First-principles data

HISS predicts that In substituting for Pb in a sheet of PbZnSeTe (1 in 9) (remark: doubtful) has an electron affinity of 5.19 eV.